First-principles data

formula & symmetry & case & functional & remark & result \\
\hline
Ni$_{2}$Si & Pnma, orthorhombic & randomly distributed Ni_Si substitutional defects, Si-site fraction 9%, overall site fraction 3.1/100 & PBEsol & - & r.m.s. atomic displacement √⟨u²⟩ relative to the lattice sites 0.09 Å; largest principal strain against the perfect crystal at equal volume (in any cell, uncertain by up to 2 points) 0.8 % \\
gaseous BMeCl2⁺ & - & doublet, cation of: dichloro(methyl)borane & ωB97X-D3(BJ) & - & ZPE correction 1.114 eV; lowest harmonic vibrational frequency 118 cm-1; largest harmonic wavenumber 3264 cm-1 \\
wurtzite ZnO with Mg on 41.7% of the cation sites & - & stress-free, one quasi-random Zn28Mg20O48 cell, uniform polarization reversal through the layered hexagonal structure & r2SCAN & not checked against measurements & energy barrier to polarisation reversal, ΔE$_{b}$ 47.7 meV per formula unit; end-point energy difference of the switching path (final minus initial) at fixed dopant arrangement 0.1 meV per formula unit \\
aqueous cleavage of the Sn-O bond of Sn(OH)3-OZn(OH)(H2O)2 (a cluster model of an oxide of In, Ga, Zn or Sn, such as IGZO or ITO) by OH⁻ & - & hydrolysis reaction, 3 additional explicit waters, etchant concentration 1 mol/L & ωB97M-V/SMD//B3LYP-D4 & this method missed its lab check; the metal has fewer neighbors than in many solids, so may react far more easily than its film; the metal may hold too few waters; ωB97M-V's barriers on metals are below measured ones; forms with a further bridge, which can be much lower, were left out & ΔG‡ component at 25 °C from the electronic energy in vacuum 53.1 kJ mol⁻¹; implicit solvation contribution to the free energy barrier at 25 °C 7.0 kJ mol⁻¹; ΔZPVE term in ΔG‡ (25 °C) -2.6 kJ mol⁻¹; thermal enthalpy term in the activation free energy at 25 °C 0.3 kJ mol⁻¹; entropy correction (-TΔS) to the Gibbs activation energy at 25 °C -2.4 kJ mol⁻¹ \\
SiF(CH$_{3}$)$_{2}$* → SiFCH$_{3}$* + CH$_{3}$* on Ru(0001) & - & - & harmonic transition-state theory on r²SCAN+rVV10//rev-vdW-DF2 & the same calculation in rev-vdW-DF2 missed its lab check on barriers & log10 of the forward rate coefficient in s⁻¹ at 200 °C 10.2; log10 of the forward rate coefficient in s⁻¹ at 300 °C 10.6; log10 of the forward rate coefficient in s⁻¹ at 400 °C 10.9; log10 k$_{b}$ (s⁻¹ per site, unit coverages) at 300 °C 5.8 \\
CuSiY & P6$_{3}$/mmc, hexagonal & r2SCAN-relaxed structure & r²SCAN + Boltzmann transport with a constant mean free path & not checked against measurements & three-axis average of the transverse orbital MR at a field-mean free path product of 100 T nm 2.0 %; three-axis average of the transverse orbital MR at a field-mean free path product of 1000 T nm 66 %; longitudinal orbital MR (three-axis average, field × mean free path = 100 T nm) 0.29 %; longitudinal orbital MR (three-axis average, field × mean free path = 1000 T nm) 5.3 % \\
gas-phase dissociation IMe⁺ → C5H7N2⁺ (SMILES [CH2]n1[c-][n+](C)cc1) + H & - & parent molecule: 1,3-dimethylimidazol-2-ylidene & ωB97M-V//ωB97X-D3(BJ) & not checked against measurements & dissociation energy D_0 2.92 eV \\
S in place of one Ti atom 4.7 Å below the Si-terminated C54-TiSi2(111) surface & - & axes a < b < c, S relaxes off the site & r²SCAN+rVV10 on rescaled rev-vdW-DF2 geometries & the same calculation in rev-vdW-DF2 missed its lab check on pure metals; the clean surface is partly reconstructed & substitution energy of S for Ti (S referenced to gas-phase H$_{2}$S minus H$_{2}$, Ti to solid Ti) 4.17 eV \\
reaction MoCp(CO)* → Mo(Cp)* + CO* on Mo(321) & - & - & r²SCAN+rVV10//rev-vdW-DF2 & this method puts whole depositions too far uphill & ΔE$_{rxn}$ (species adsorbed separately) 0.53 eV \\
m-HfO$_{2}$ & - & ruthenium-on-hafnium substitution (RuHf), net magnetization 2 μB (q = +2), 3 μB (q = +1) & HISS & a lower electronic state was found; such values missed their lab check & vertical emission energy for recombination of a conduction band electron with the defect in charge state +2 4.38 eV \\
SiO2 on the polar faces of 4H-SiC & - & O atom (bonded to 1 H at 0.97 Å and 1 Si at 1.65 Å with an angle of 112°; bonded to the added H; 3.1 Å into the amorphous SiO2 from the interface at the Si face (0001) of 4H-SiC) at interstitial H (charge +1; 3.8 Å into the amorphous SiO2 from the interface at the Si face (0001) of 4H-SiC) in a stack & HSE06 & one small model of the interface; a bond of the stack has broken & IAO atomic charge of oxygen in the electronic ground state -0.81 e \\
gas-phase ion-pair formation e⁻ + Si(vinyl)F2 → Si(vinyl)F⁺ + F⁻ + e⁻ & - & - & r²SCAN-D4//ωB97X-D3(BJ) & not checked against measurements & thermodynamic threshold energy at 0 K 10.48 eV \\
an isolated pair of neutral Li and Kr atoms & - & lowest electronic state found, head-on collision, by centre-of-mass energy & scalar-relativistic r²SCAN & not checked against measurements & minimum approach distance at an energy of 1 eV 1.961 Å; minimum approach distance at an energy of 3 eV 1.663 Å; minimum approach distance at an energy of 10 eV 1.344 Å; minimum approach distance at an energy of 30 eV 1.039 Å; minimum approach distance at an energy of 100 eV 0.710 Å; minimum approach distance at an energy of 300 eV 0.4883 Å \\
the aqueous cleavage of the Si-N bond of Si(OH)3-NHBH2 (a cluster model of SiBN) by acid hydrolysis with H3O⁺ & - & 3 further explicit waters, etchant at 1 mol/L, associative path & LC-ωPBE-D3(BJ)/SMD//B3LYP-D4 & this method missed its lab check; the change with temperature is unreliable; probably too high, as the hydronium must stay beside the bond; ωB97M-V's Si-N barriers are far below those from measured etch rates & log₁₀(k$_{TST}$/s⁻¹) per bond (80 °C, [etchant] = 1 M) -2.6; log₁₀(k$_{TST}$/s⁻¹) per bond (160 °C, [etchant] = 1 M) -1.3 \\
amorphous InGaZnO4 of low density (5.53 g/cm³) & - & Ga atom (neighbours O at 1.83, 1.85 and 1.93 Å; H at 1.55 Å; nearest metal Ga at 2.73 Å; 1.55 Å from the defect) at an O vacancy holding one H (charge +1; as H on metal; the missing O was bonded to 3 In and 1 Ga; nearest metals Ga at 1.9 Å, In at 2.5 Å, In at 2.5 Å, In at 2.6 Å and Ga at 3.3 Å) & HSE06 on r²SCAN geometries & such values missed their lab check; a learned potential made the glass & ⁷¹Ga C_Q -28.9 MHz; η (EFG) 0.56 \\
wurtzite AlN & P6$_{3}$mc, hexagonal & germanium–oxygen defect pair (GeAl–ON), charge 0, atom: Al with 1 O at 1.81 Å and 3 N at 1.89 to 1.90 Å, 1.8 Å from the defect & r²SCAN ΔSCF & such values missed their lab check, which had only other elements & Al 2p binding energy shift with respect to the pristine bulk 0.31 eV; Al 2p initial-state CLS vs. defect-free bulk 0.29 eV; ΔE$_{B}$(Al 2p) due to final-state effects (vs. the pristine host) 0.02 eV \\
H-covered Si(001)-2×1 with unrebonded SB steps & - & reaction Si2H6(g) + H* → SiH3* + SiH4(g) (exchange with a surface group; the molecule's Si atom gives one of its own H atoms to the leaving group, and takes the surface's) at a surface Si atom at a step's edge, 4.73 nm² cell & transition-state theory on ωB97M-V//r²SCAN+rVV10 with a CCSD(T) cluster correction & not checked against measurements & log10 k$_{ads}$→TS (k in s⁻¹) at 800 °C 3.3; log10 k$_{ads}$→TS (k in s⁻¹) at 1000 °C 4.7 \\
a free-standing (101) film of 8 cation layers cut from polar orthorhombic (Pca21) ZrO2 & - & polar axis c, with 4 H2O taken up on each face and 1 × (H⁺ taken off on the positive face and H⁺ added on the negative face) per 37 Å² cell & r²SCAN on r²SCAN+rVV10 geometries & not checked against measurements; some molecules are loosely bound and turn easily; sensitive to the arrangement of H & vacuum level on the side the polarization points toward minus that on the opposite side 1.29 eV \\
a vacancy of O at the 180° domain wall on (100) in polar orthorhombic (Pca21) Hf0.5Zr0.5O2 & - & with the tetragonal pattern kept and the polar layers in register, cations ordered in planes that alternate along c, charge 0, defect at (0.25, 0.25, 0.25) of the non-polar parent's cell, 4-fold O site, one defect per 51 Å² of wall, wall moving with oxygen staying in its cation tetrahedron & LDA on r²SCAN+rVV10 geometries & not checked against measurements; depends on the cell's width & domain-wall propagation barrier in the absence of the defect, at equal wall area 0.293 eV \\
amorphous 1:2:1 indium-gallium-zinc oxide & - & In atom (bonded to 5 O; to 6 O without the defect; 2.87 Å from the defect) at an O vacancy (charge +2; the missing O was bonded to 1 In, 1 Ga and 1 Zn; nearest metals Zn at 2.1 Å, Ga at 2.7 Å, In at 2.9 Å, Zn at 3.4 Å and Ga at 3.5 Å) & r2SCAN & such values missed their lab check, which had only other elements; a learned potential made the glass; includes a lasting rearrangement of the glass & ¹¹⁵In C_Q 363 MHz; η (EFG) 0.40 \\
H/Ge(001)-(2×1), H-covered everywhere but the reaction site & - & reaction SiH3* → SiH* + H2(g) (elimination from an adsorbed fragment; the group's H leaves with one of its own H atoms) at the two atoms of one dimer (Ge-SiH3 and Ge-H), 2.56 nm² surface cell & RPBE//r²SCAN+rVV10 & not checked against measurements & E$_{rxn}$ to fully separated products 1.73 eV; pre-desorption reaction energy (to adsorbed products) 1.74 eV; energy of desorption of the gaseous product -0.01 eV \\
amorphous SiC:H dielectric whose H atomic fraction is 42% (represented by Si$_{40}$C$_{44}$H$_{60}$) & - & one H2O molecule, lowest-energy solute site in one amorphous cell, centred 2.45 Å from the nearest atom of the solute-free host, minimum solute–host separation r(H–H) = 1.74 Å & rev-vdW-DF2 on r²SCAN+rVV10 geometries & not checked against measurements; the glass is a bond-switching model & dissolution energy (referenced to the free gas, negative if favorable) -0.34 eV \\
Co(acac)3 adsorbed on Si-terminated CoSi2(111) & - & acac: acetylacetonate & RPBE//rev-vdW-DF2 & the same calculation in rev-vdW-DF2 missed its lab check & energy of adsorption (negative = exothermic) 1.53 eV; E$_{f}$ (vs. Co(s), CH$_{4}$(g), H$_{2}$O(g), H$_{2}$(g)) 20.68 eV \\
fluorinated α-Al$_{2}$O$_{3}$(0001) with 15.3 F/nm² & - & ligand transfer F* + BCl3 → Cl* + BFCl2, which hands Cl to a top Al atom (originally bonded to 3 O and 3 F; already with 2 Cl in place of as many F), 1.37 nm² surface cell & r²SCAN+rVV10 & a surface atom is also pulled from its site; the product has a lower form & reaction ZPE change, ΔZPE_rxn (separated products minus separated reactants) -0.02 eV \\
gas-phase dissociation InMe2(NMe3) → InMe(NMe3) + CH3 & - & - & B2GP-PLYP-D3(BJ)//ωB97X-D3(BJ) & not checked against measurements & bond dissociation energy D_0 1.19 eV \\
α-cristobalite SiO$_{2}$(101) surface with 4.9 single silanol groups per nm² & - & surface O atom (bonded to Si, and to Si of the adsorbate; 0.3 Å below the adsorbate-free surface's top heavy atom) beside the adsorbed product of the step O-SiMe3* + O3 → O-SiMe2(OOOMe)* (earlier: SiMe3(NMe2) binds at O-H and loses NMe2 as HNMe2), coverage 0.61 × 10¹⁴ cm⁻² & r²SCAN ΔSCF on r²SCAN+rVV10 geometries & its lab check passed, but had no case like this; the product may have lower forms & binding energy E$_{b}$ of the oxygen 1s level with respect to the vacuum level of the surface without adsorbates (calibrated to one measured line) 537.87 eV; O 1s CLS relative to the substrate component -0.10 eV; initial-state contribution to the O 1s core-level shift relative to the substrate peak 0.00 eV; final-state component of the O 1s CLS (referenced to the substrate line) -0.10 eV \\
rhombohedral Sb$_{2}$Te$_{3}$ & R-3m, rhombohedral & interstitial hydrogen (H$_{\mathrm{i}}$), atoms exchanged with reservoirs of the pure elements & rev-vdW-DF2 with HSE06 band edges & an unsure finite-size correction; a lower state may be missing; not checked against measurements & defect formation enthalpy with the Fermi energy at midgap 0.91 eV; most stable charge state with the Fermi level at midgap -1 e \\
clean Si(001)-2×1 & - & reaction PH3(g) → PH2* + H* (dissociative adsorption; PH2 goes to the Si atom and H to the C atom) at the two atoms of one dimer (bare Si and bare C), 2.36 nm² cell & rev-vdW-DF2//r²SCAN+rVV10 & r2SCAN+rVV10 missed its lab check on barriers; the adsorbed state is at another site & activation energy with respect to the adsorbed reactant 0.96 eV \\
BaAg5 & P6/mmm & - & RPBE & not checked against measurements & S$_{F}$, summed over both spins 20.5 Å⁻²; average carrier speed at the Fermi level 7.95 ×10⁵ m/s; Fermi-level DOS per atom 0.558 states/(eV atom) \\
intermediate in the aqueous oxidation of the Si-C bond of Si(OH)3-CH3 (a cluster model of a low-k organosilicate) by peracetic acid & - & 3 further explicit waters, etchant at 1 mol/L, multistep oxidation; at this point: adduct & B3LYP-D4/C-PCM & - & Si–C(leaving group) distance 1.875 Å \\
reaction Zr(CH3NCH2)* → Zr* + CH3NCH2* on Si-terminated ZrSi2(021) (axes c < a < b) & - & - & r²SCAN+rVV10//rev-vdW-DF2 & the same calculation in rev-vdW-DF2 missed its lab check & E$_{a}$ from the adsorbed reactant 1.18 eV \\
AlCo & Pm-3m, cubic & suspended (110)-oriented film, 2.99 nm in thickness,, 15 ML thick & r²SCAN on rescaled PBEsol geometries & this method missed its lab check on elements' work functions & workfunction ϕ 4.92 eV \\